Calculated properties

According to r2SCANh, Hg₂WO₄ [C2/c] has a net moment of 0.0 μB/atom.
According to the Boltzmann equation for a metal (on r2SCAN's electron-phonon coupling, with PBEsol's spin-orbit correction), CsHf₃Bi₄Te [P6/mmm] (spin-orbit: if heavy) has a phonon-limited resistivity at 300 K in r2SCAN, with any correction for spin-orbit coupling of 76.24 μΩ cm, a phonon-limited resistivity at 300 K along the best direction of 51.14 μΩ cm, a ratio of the highest to the lowest resistivity by direction of 80.43, a mean free path of electrons at 300 K in r2SCAN, with any correction for spin-orbit coupling of 4.1 nm, a Drude lifetime of the electrons at 300 K in r2SCAN, with any correction for spin-orbit coupling of 7.3 fs and a resistivity at 300 K of a square wire 8 nm wide in r2SCAN, with any correction for spin-orbit coupling of 66.4 μΩ cm.
At the DFT (r2SCAN) level, Co₂Pd₃O₉ [P1̄] shows a largest atomic moment of 0.06 μB, a magnetisation of 0.00 T and a lead of parallel spins over the best other order of -21 meV per magnetic atom.
At the DFT (r2SCAN) level, ZrTaPt₂Zn₂ [Pmmn] shows a bulk modulus of 181 GPa.
According to r2SCAN+rVV10, CsRb₂TlRe₄Te₁₀ [R3] has a volume of 36 Å³/atom.
According to DFT (r2SCAN), K2F [P-3m1] has a density of 1.65 g/cm³, an energy above competing phases of 102 meV/atom, a cohesive energy of 2.71 eV/atom and a states at Fermi level of 0.22 per eV per atom.
According to HSE06, with r2SCAN's spin-orbit correction, GaZr₂SbO₈ [Immm] (wavelength: 193, thickness: 1200, diameter: 40, bias: 3, gap: HSE06, bands: semilocal) has a theoretical band gap in the photodiode of 3.62 eV.
According to DFT (r2SCAN), Sc3Ni2Os4 [C2/m] has a share of the positive part of the expansion at 300 K that modes with a negative Grüneisen parameter cancel, by r2SCAN of 0.00 %, a mean linear thermal expansion at 300 K in the full quasi-harmonic approximation by r2SCAN of 7.6 10⁻⁶/K and a mismatch between 8 × 10⁻⁶/K and the mean linear thermal expansion from 300 to 1000 K by r2SCAN of 0.2 10⁻⁶/K.
According to r2SCAN+U, MgCo₂V₂O₈ [C2/m] has a volume of 11 Å³/atom.
According to HSE06 with spin-orbit coupling, Fe3NiP10S2 [P-1] has a band gap by HSE06 with spin-orbit coupling of 0.23 eV and an inversion energy by HSE06 (negative if inverted) of 0.31 eV.
At the r2SCAN+rVV10 level, the (011) surface of Zr5Pb2Te [Cmcm] shows a surface energy of 1.4 J/m2.
At the PBE0 level, AcZrNbO₆ [P3̄1c] shows a theoretical least direct gap of 6.26 eV, a theoretical band gap with spin-orbit coupling of 6.12 eV, a density of 6.25 g/cm³ and an energy above competing phases of 39 meV/atom.
According to DFT (r2SCAN), Ag3Zn5Al3 [R3m] has a volume of 16 Å³/atom.
According to hybrid DFT (HSE06), tetragonal PbTiO₃ (temperature: 300) has a lattice thermal conductivity along c at 300 K by the Boltzmann equation in HSE06 of 3.37 W/(m K). As measured, it has a thermal conductivity of 2 W/(m K) (single crystal).
At the HSEsol level, LiAlTiO4 [Imma] shows an electronic permittivity of 3.68, a lowest optical vibration at Γ of 45 cm⁻¹ and a highest vibration at Γ, with the longitudinal shift of 828 cm⁻¹.
According to r2SCAN+rVV10, a (110)-oriented surface of LiLa₃Y₃Al₃Se₁₄ [P1] (remark: perhaps lowered by a distortion) has a surface energy of 0.7 J/m2.